With r2SCAN+D3(BJ), we obtain for TeSe (P1) (+0.5% uniaxial strain along [100]) a cell volume per atom of 30.2 A^3/atom.

Calculations on cubic WO$_{2}$ (Fm$\bar{3}$m) with vdW-DF2 yield a calculated band-gap energy of 0.00 eV.